Co6In2CN (Fm-3m) | AM05 | density of states within about 0.4 eV of the Fermi energy 0.929 states/eV per atom | spin polarisation in the vicinity of the Fermi level -18.63 % | maximum local spin moment 0.696 μ_B | mixing energy relative to Co3InN and Co3InC in the Pm-3m structure 11.57 meV per atom
HfNbO4 (I4_1md) | HSE06 (remark: doubtful: the run may have ended in a false, metastable or unconverged electronic or spin state) | density of states within about 0.4 eV of the Fermi energy 0.256 states/eV per atom
Sr3TiAl2O9 (P-3m1), (0001) in-plane biaxial strain of -1% | HSE06 | density of states within about 0.4 eV of the Fermi energy 0.393 states/eV per atom | E_strain 2.439 meV per atom | mean in-plane stress σ∥ (positive = tensile) -3.637 GPa
HfZr2C2 (C2/m) | r2SCAN | density of states within about 0.4 eV of the Fermi energy 0.411 states/eV per atom
Sc6NiRu2Ir3 (C2/m), +3% uniaxial strain along [010], other dimensions held | HSE06 | density of states within about 0.4 eV of the Fermi energy 0.287 states/eV per atom | E_strain 12.56 meV per atom | uniaxial tensile stress (negative in compression) 7.991 GPa
Sc2AgP2O (C2/m) | AM05 | density of states within about 0.4 eV of the Fermi energy 0.115 states/eV per atom
ZrTaMn2 (Cmmm) | r2SCAN-L | density of states within about 0.4 eV of the Fermi energy 0.835 states/eV per atom | spin polarisation in the vicinity of the Fermi level -35.60 % | maximum local spin moment 0.429 μ_B
BaPdZnSi (R3m) | PBEsol | density of states within about 0.4 eV of the Fermi energy 0.558 states/eV per atom | ω_max(Γ) of the simulation cell 319.2 cm-1
Cr3Pd2 (Fmmm) | r2SCAN | density of states within about 0.4 eV of the Fermi energy 1.006 states/eV per atom
ZnVAlO4 (Imma) | AM05+U (remark: doubtful: the run may have ended in a false, metastable or unconverged electronic or spin state) | density of states within about 0.4 eV of the Fermi energy 0.237 states/eV per atom | spin polarisation in the vicinity of the Fermi level 100 %
zinc nitride (Zn3N2) (C2/m) | optB88-vdW | density of states within about 0.4 eV of the Fermi energy 0.034 states/eV per atom
Y6NbSe12 (R-3) | rMS-RPBEl | density of states within about 0.4 eV of the Fermi energy 0.487 states/eV per atom
ZrSnTi2Te8 (C2/m) | r2SCAN+D3(BJ) | density of states within about 0.4 eV of the Fermi energy 0.420 states/eV per atom | ω_max(Γ) of the simulation cell 240.3 cm-1
Ta2PtAl3 (P6_3/mmc), cell parameters taken from Ta2NiAl3 | PBEsol | density of states within about 0.4 eV of the Fermi energy 0.349 states/eV per atom
RhAu2Zn3 (P4/mmm) | vdW-DF-C09 | density of states within about 0.4 eV of the Fermi energy 0.267 states/eV per atom
aluminum diboride (AlB2) (P6/mmm) | PBEsol | density of states within about 0.4 eV of the Fermi energy 0.124 states/eV per atom | shear modulus (VRH average) 123.7 GPa | Young's modulus (Voigt–Reuss–Hill average) 304.5 GPa | elastic modulus C11 563.1 GPa | elastic modulus C12 97.83 GPa | elastic modulus C13 6.70 GPa; vs experiment: Young's modulus 412 GPa
MnRu2Ga (R-3m) | r2SCAN | density of states within about 0.4 eV of the Fermi energy 0.529 states/eV per atom | maximum local spin moment 3.080 μ_B
SrCuCrAs2 (F222) | PBEsol | density of states within about 0.4 eV of the Fermi energy 0.468 states/eV per atom | spin polarisation in the vicinity of the Fermi level 72.39 % | ω_max(Γ) of the simulation cell 267.6 cm-1 | maximum local spin moment 2.741 μ_B
indium antimonide-IV (Cmcm), +2.4% axial strain along [100] at fixed cross-section | r2SCAN | density of states within about 0.4 eV of the Fermi energy 0.396 states/eV per atom | E_strain 5.222 meV per atom | uniaxial tensile stress (negative in compression) 2.194 GPa
Y4Co2Pt2BC (I4/mmm) | GAM | density of states within about 0.4 eV of the Fermi energy 0.653 states/eV per atom
LaCuAl3 (Fmm2) | PBEsol | density of states within about 0.4 eV of the Fermi energy 0.307 states/eV per atom | ω_max(Γ) of the simulation cell 341.5 cm-1
La4Pd3O8 (I4/mmm), under biaxial strain of +1.6% in the (001) plane, other dimensions fixed | HSE06 | density of states within about 0.4 eV of the Fermi energy 0.134 states/eV per atom | E_strain 10.07 meV per atom | mean in-plane stress σ∥ (positive = tensile) 6.642 GPa
ordered Fe2As0.5P0.5 (Imma) | PBEsol (remark: not the ground state) | density of states within about 0.4 eV of the Fermi energy 1.017 states/eV per atom | spin polarisation in the vicinity of the Fermi level -46.59 % | ω_max(Γ) of the simulation cell 444.5 cm-1 | maximum local spin moment 1.847 μ_B
Zr2ScPt3Pd3In3 (Imm2) | GAM | density of states within about 0.4 eV of the Fermi energy 0.601 states/eV per atom
TiTaSe (P4/nmm) | r2SCAN+D3(BJ)-ATM | density of states within about 0.4 eV of the Fermi energy 0.554 states/eV per atom
Ni4BiP3Te4 (P3m1) | rVV10 | density of states within about 0.4 eV of the Fermi energy 0.540 states/eV per atom | shear modulus (VRH average) 13.83 GPa | Young's modulus (Voigt–Reuss–Hill average) 37.73 GPa | elastic modulus C11 82.39 GPa | elastic modulus C12 38.83 GPa | elastic modulus C13 32.30 GPa
CaIn4BiSb (Cm) | vdW-DF3-opt2 | density of states within about 0.4 eV of the Fermi energy 0.504 states/eV per atom | mixing energy relative to CaIn4Bi2 and CaIn4Sb2 in the C2/m structure 2.578 meV per atom
Sr3Ca3Pt3AgAu2 (C2) | r2SCAN+D3(BJ) | density of states within about 0.4 eV of the Fermi energy 0.370 states/eV per atom | mixing energy relative to SrCaPtAu and SrCaPtAg in the Amm2 structure -0.924 meV per atom
dimolybdenum nitride (Mo2N) (Pmmn) | LAK | density of states within about 0.4 eV of the Fermi energy 0.368 states/eV per atom
Zn3CoN (P4/mmm) | PBEsol | density of states within about 0.4 eV of the Fermi energy 0.426 states/eV per atom | spin polarisation in the vicinity of the Fermi level -8.44 % | maximum local spin moment 0.580 μ_B
Ge4As7N (R3) | vdW-DF-cx | density of states within about 0.4 eV of the Fermi energy 0.394 states/eV per atom
Mo4SiGe (I422) | SCAN | density of states within about 0.4 eV of the Fermi energy 0.743 states/eV per atom